First-principles data

formula & space group & case & theory & remark & result & observed \\
\hline
In$_{2}$Al$_{2}$N$_{3}$P & #8 & - & PET-MAD-S 1.6 (machine-learned potential) & without LO-TO splitting & highest Γ-point phonon frequency 686 cm⁻¹ & - \\
La$_{4}$Mg$_{3}$Ga & #166 & at 1 GPa & HSE06 & - & density of states within about 0.2 eV of the Fermi energy 0.862 states/eV per atom & - \\
B$_{5}$N$_{3}$PAs & #44 & at 4 GPa & GW (G0W0 from HSE06) & - & calculated direct band gap 1.554 eV & - \\
BaSrAu$_{4}$O$_{4}$ & #119 & - & HSE06 & doubtful: it includes the strain energy of another functional's geometry & enthalpy of mixing ΔH$_{mix}$ from the I41/amd end members BaAu$_{2}$O$_{2}$ and SrAu$_{2}$O$_{2}$ 3.730 meV atom⁻¹ & - \\
V$_{2}$Ir$_{3}$Si & #123 & - & PBEsol & - & density of states within about 0.2 eV of the Fermi energy 0.663 states/eV per atom; Hill-averaged shear modulus G$_{H}$ 151.8 GPa; VRH-averaged elastic modulus E 388.5 GPa; elastic stiffness coefficient c$_{11}$ 573.5 GPa; elastic stiffness coefficient c$_{12}$ 114.3 GPa; elastic stiffness coefficient c$_{13}$ 196.8 GPa & - \\
AgGeSeF & P4/nmm & - & LDA & - & hole conductivity effective mass (directional harmonic mean) 0.396 mₑ & - \\
ZnPb$_{4}$S$_{2}$Te$_{3}$ & #160 & - & r²SCAN & - & calculated bandgap 0.55 eV & - \\
L21 NbFe$_{2}$Al & - & (110) in-plane biaxial strain of -2% & PBEsol & without LO-TO splitting & highest Γ-point phonon frequency 373 cm⁻¹ & - \\
ZnGeO$_{3}$ & #38 & +1.6% [010] uniaxial strain & r²SCAN+D3(BJ)-ATM & without LO-TO splitting & highest Γ-point phonon frequency 834 cm⁻¹ & - \\
Hg$_{4}$ZnS$_{3}$Se$_{2}$ & #160 & at the lattice parameters of Cd$_{4}$ZnS$_{3}$Se$_{2}$ & PBEsol & - & lowest zone-center optical phonon frequency (negative if imaginary) 15.92 cm⁻¹ & - \\
Sb4Se3 & R-3m & +2% uniaxial strain along [1-100] & optPBE-vdW & - & cell volume per atom 29.9 A^3/atom & - \\
BAl2PAs2 & I-4m2 & - & PBEsol & - & elastic stiffness coefficient c$_{13}$ 64.76 GPa; elastic stiffness coefficient c$_{33}$ 167.4 GPa; elastic stiffness coefficient c$_{44}$ 64.16 GPa; Poisson's ratio (Hill) 0.256; estimated Vickers hardness (empirical correlation) 8.098 GPa; polycrystalline longitudinal elastic wave velocity v$_{l}$ 6.738 km s⁻¹ & - \\
SnS$_{2}$ & #61 & - & HSE06 & - & calculated bandgap 0.94 eV & SnS2 (P-3m1): band gap 2.2 eV (298 K, direct) \\
MgGeN$_{2}$ & #166 & (10$\bar{1}$0) in-plane biaxial strain of -1.5% & PBEsol & - & lowest zone-center optical phonon frequency (negative if imaginary) 216.1 cm⁻¹; Tr(κ$_{L}$)/3 at 300 K 23.01 W m-1 K-1; in-plane (⊥ c) lattice thermal conductivity at 300 K 25.35 W m-1 K-1; c-axis phonon thermal conductivity κ$_{ph}$ at T = 300 K 18.33 W m-1 K-1; direction-averaged lattice contribution to the thermal conductivity at 300 K with every element isotopically pure 24.50 W m-1 K-1 & - \\
BaMgOS & P63mc & - & r²SCAN & - & low-frequency dielectric constant 9.2 & - \\
HfZr$_{2}$PbO$_{8}$ & #121 & at 2.5 GPa & r²SCANh & - & calculated bandgap 3.46 eV & - \\